At the r2SCAN meta-GGA level, a Zn atom (neighbours O at 1.97, 2.03, 2.06 and 2.16 Å; H at 1.71 Å; nearest metal In at 2.99 Å; 1.71 Å from the defect) at interstitial H (charge -1; as H on metal; nearest metals Zn at 1.7 Å, In at 1.8 Å, Zn at 2.9 Å, In at 3.2 Å and Ga at 3.3 Å) in low-density a-InGaZnO₄ model with ρ = 4.75 g·cm⁻³ (remark: not checked against measurements; a learned potential made the glass; usually not the lowest form at this charge; without the cell's charged background, about 0.2 eV higher per unit of positive charge; with the core hole its sign may differ) shows an initial-state Zn 1s binding-energy shift (relative to its element's mean in the defect-free film) of 0.18 eV and an initial-state Zn 1s binding-energy shift (relative to the same atom without the defect) of 0.38 eV.